First-principles data

Ag2PbTe4Zn (I-42m, No. 121), under 1 GPa by hybrid DFT (HSE06) → mean atomic volume 32 Å³/atom
SrGaB2S2O4 (P-1) by SevenNet-0 (machine-learned potential) (remark: doubtful: it relaxed to a cell whose proportions differ from the given one's by over 8%) → mean atomic volume 15 Å³/atom
L12 trinickel silicide, [110]–[001] shear strain: +2.25% by DFT (PBEsol) → D(E) averaged from about 0.2 eV below to about 0.2 eV above E_F 0.552 states/eV per atom, average v_F 1.514 10⁵ m/s, strain energy 2.415 meV per atom, shear stress σ_s 3.323 GPa
BaPt2As (I-42d), -1% uniaxial strain along [110] by DFT (LDA) → strain energy 0.331 meV per atom, σ_uniaxial (tensile > 0) -0.394 GPa
AgLiSn2Br6 (R3), on the lattice of NaLiSn2Br6 by DFT (r2SCAN) (remark: without LO-TO splitting) → maximum zone-center phonon frequency (no LO-TO splitting) 209 cm⁻¹
LuNNiSi (P4/nmm, No. 129) by DFT (LDA) → D(E) averaged from about 0.2 eV below to about 0.2 eV above E_F 0.287 states/eV per atom
TiW3 (Fm-3m, No. 225) by PET-OMAD-S (machine-learned potential) → polycrystalline shear modulus in the Voigt-Reuss-Hill approximation 70.49 GPa, E_VRH 192.7 GPa, elastic stiffness constant C11 331.2 GPa, elastic stiffness constant C12 195.6 GPa, elastic stiffness constant C44 72.33 GPa, ν_VRH 0.367
Al2In3Ti3 (P-62m, No. 189) by hybrid DFT (HSE06) → formation energy -0.2 eV/atom
CrGaIr2O8 (Immm, No. 71) by DFT (r2SCAN) → mean separation ⟨d⟩ between chromium and its 6 closest neighbors 1.943 Å
Fr2LiScBr2Cl4 (I4/mmm) by PET-MAD-S 1.6 (machine-learned potential) (remark: without LO-TO splitting) → maximum zone-center phonon frequency (no LO-TO splitting) 280 cm⁻¹
Ta5Cu (C2/m) by DFT (r2SCAN) (remark: without LO-TO splitting) → maximum zone-center phonon frequency (no LO-TO splitting) 181 cm⁻¹
HgPb3Se4 (P4/mmm, No. 123) by DFT (PBEsol) → bulk modulus B_0 55 GPa
ordered Hg0.8Zn0.2S0.8Te0.2 (Imm2, No. 44) by DFT (LDA) → calculated band gap 0.0 eV
HfSc2Te4 (Cmmm, No. 65), -1% (001) biaxial strain by BEEF-vdW → D(E) averaged from about 0.2 eV below to about 0.2 eV above E_F 0.634 states/eV per atom, strain energy 1.831 meV per atom, mean in-plane stress σ_∥ (positive = tensile) -1.019 GPa
InPt2Sc (Fm-3m, No. 225) by WC → D(E) averaged from about 0.2 eV below to about 0.2 eV above E_F 0.455 states/eV per atom, average v_F 7.412 10⁵ m/s
Ga2RhRu (P4/mmm, No. 123) by DFT (LDA) → formation energy -0.6 eV/atom